reaction of [Cd(H2O)7]²⁺ with C2H7NO in water to give [Cd(C2H7NO)(H2O)4]²⁺ and 3 H2O, ligand, in any protonation state: ethanolamine | LC-ωPBE-D3(BJ)/SMD//B3LYP-D4 with no outer waters (remark: the same calculation in ωB97M-V/SMD missed its lab check; the method's mean absolute error on like measurements is 8.8 log units) | log stability constant (log₁₀ K) at 25 °C 9.6
pristine (101) face of TiO2 in the anatase structure, ordered monolayer of the phosphonic acid C11H25O3P (R-PO(OH)2 → RPO3H* + H*, R = undecyl, H* on a surface anion), 2-molecule cell, 5.17 molecules/nm² | r²SCAN+rVV10 on rev-vdW-DF2 geometries (remark: this kind of calculation missed its lab check; such changes were mostly too negative; protons moved, so the layer isn't quite the equation's product) | work function shift relative to the uncoated surface, from the vacuum potential step in the absence of band bending -1.43 eV
HfZrO4 [P-1], interstitial As, an ordered alloy | G0W0@r²SCAN + r²SCAN relaxation energies (remark: a lower state may be missing; the host's gap may be too narrow; not converged with the cell's size; not checked against measurements) | (−/3−) defect level above the top of the valence band 4.54 eV
Cu (111) | r²SCAN+rVV10 | WF 4.93 eV